Calculated properties

crystal  space group  theory  result
monoclinic Ba-Ni-Au compound Ba8NiAu2  C2/m  r2SCAN meta-GGA  Au quadrupolar coupling magnitude 102 MHz; highest nuclear quadrupole resonance frequency of gold 52.0 MHz
Sr2Au2Ga3  C2/m  r2SCAN meta-GGA  Au quadrupolar coupling magnitude 310 MHz; highest nuclear quadrupole resonance frequency of gold 179 MHz
Sc2IrPd3Sn4  P-4m2  r2SCAN meta-GGA  Ir quadrupolar coupling magnitude 245 MHz; highest nuclear quadrupole resonance frequency of iridium 123 MHz
MgRh3Ir2  C2/m  r2SCAN meta-GGA  Ir quadrupolar coupling magnitude 78.2 MHz; highest nuclear quadrupole resonance frequency of iridium 43.3 MHz
Hf3Zr3PtBi2  P-62m  r2SCAN meta-GGA  Bi quadrupolar coupling magnitude 3.64 MHz; highest nuclear quadrupole resonance frequency of bismuth 0.607 MHz
tetragonal Mg-Au-Al compound MgAu2Al  P4/mmm  r2SCAN meta-GGA  Au quadrupolar coupling magnitude 59.8 MHz; highest nuclear quadrupole resonance frequency of gold 29.9 MHz
trigonal strontium neptunium iridium oxide SrNpIrO6  P-31c  r2SCAN+U  Ir quadrupolar coupling magnitude 528 MHz; highest nuclear quadrupole resonance frequency of iridium 265 MHz
tetragonal Hf-Ru-Ir compound Hf4RuIr3  I4/mmm  r2SCAN meta-GGA  Ru quadrupolar coupling magnitude 8.25 MHz; highest nuclear quadrupole resonance frequency of ruthenium 2.48 MHz
tetragonal La-Ir-Pd-Ga compound La2IrPd3Ga4  P-4m2  r2SCAN meta-GGA  Ir quadrupolar coupling magnitude 102 MHz; highest nuclear quadrupole resonance frequency of iridium 51.0 MHz
tetragonal Cu-Au-Ga compound CuAuGa  I4mm  r2SCAN meta-GGA  Au quadrupolar coupling magnitude 266 MHz; highest nuclear quadrupole resonance frequency of gold 133 MHz
orthorhombic Mg-Ir-Zn compound Mg2IrZn  Pmmn  r2SCAN meta-GGA  Ir quadrupolar coupling magnitude 101 MHz; highest nuclear quadrupole resonance frequency of iridium 57.5 MHz
Ni2Rh4IrPt2  C2/m  r2SCAN meta-GGA  Ir quadrupolar coupling magnitude 106 MHz; highest nuclear quadrupole resonance frequency of iridium 58.6 MHz; principal component of the electric field gradient at the platinum site 3.08 ×10²¹ V/m²; η_Q(Pt) 0.01
tetragonal Mg-Ir-Cu compound Mg2IrCu  P4/mmm  r2SCAN meta-GGA  Ir quadrupolar coupling magnitude 314 MHz; highest nuclear quadrupole resonance frequency of iridium 157 MHz
trigonal strontium mercury protactinium bromide SrHgPaBr6  P-31c  r2SCAN+rVV10  Hg quadrupolar coupling magnitude 5.09 MHz; highest nuclear quadrupole resonance frequency of mercury 2.54 MHz
orthorhombic Ca-Au-Ga-Al compound CaAuGaAl  Cmc2_1  r2SCAN meta-GGA  Au quadrupolar coupling magnitude 91.6 MHz; highest nuclear quadrupole resonance frequency of gold 51.5 MHz
rhombohedral La-Ni-Ir compound LaNi2Ir  R3m  r2SCAN meta-GGA  Ir quadrupolar coupling magnitude 605 MHz; highest nuclear quadrupole resonance frequency of iridium 303 MHz
tetragonal barium mercury fluoride BaHg2F8  I422  r2SCAN meta-GGA  Hg quadrupolar coupling magnitude 212 MHz; highest nuclear quadrupole resonance frequency of mercury 109 MHz
tetragonal Nb-Pd-Au compound NbPd9Au2  P4/mmm  r2SCAN meta-GGA  Au quadrupolar coupling magnitude 33.6 MHz; highest nuclear quadrupole resonance frequency of gold 16.8 MHz
tetragonal magnesium iridium zinc germanide MgIr4Zn2Ge  P4/mmm  r2SCAN meta-GGA  Ir quadrupolar coupling magnitude 88.2 MHz; highest nuclear quadrupole resonance frequency of iridium 49.2 MHz
tetragonal Ca-Ir-Au-Ga compound Ca2Ir3AuGa4  P-4m2  r2SCAN meta-GGA  Au quadrupolar coupling magnitude 336 MHz; highest nuclear quadrupole resonance frequency of gold 168 MHz
hexagonal calcium iridium gallium germanide Ca3IrGa3Ge2  P-62m  r2SCAN meta-GGA  Ir quadrupolar coupling magnitude 224 MHz; highest nuclear quadrupole resonance frequency of iridium 112 MHz
triclinic K2Au(HF2)F4  P-1  r2SCAN meta-GGA  Au quadrupolar coupling magnitude 300 MHz; highest nuclear quadrupole resonance frequency of gold 151 MHz; principal component of the electric field gradient at the hydrogen site 0.67 ×10²¹ V/m²; H quadrupolar coupling magnitude 0.046 MHz
Zr2CuAuGa2  P3m1  r2SCAN meta-GGA  Au quadrupolar coupling magnitude 50.0 MHz; highest nuclear quadrupole resonance frequency of gold 25.0 MHz
tetragonal scandium ruthenium iridium silicide ScRuIrSi2  I-4m2  r2SCAN meta-GGA  Ru quadrupolar coupling magnitude 32.6 MHz; highest nuclear quadrupole resonance frequency of ruthenium 9.78 MHz; principal component of the electric field gradient at the iridium site 14.3 ×10²¹ V/m²; η_Q(Ir) 0.00; Ir quadrupolar coupling magnitude 282 MHz; highest nuclear quadrupole resonance frequency of iridium 141 MHz